atomic nitrogen adsorbed on rhodium (111) with fluorine preadsorbed at 11.9 atoms/nm², cell cross-section 1.01 nm^2 by rev-vdW-DF2 => nearest surface Rh distance from adsorbate N 1.88 Å